First-principles data

| Compound | Space group | Theory | Result |
|---|---|---|---|
| SnMgSb₂ | I4̄2d | r²SCAN+rVV10 | density 4.68 g/cm³; energy above competing phases 22 meV/atom; cohesive energy 2.91 eV/atom |
| Ga₂NiY | Cmcm | DFT-r2SCAN | calculated band gap 0.00 eV |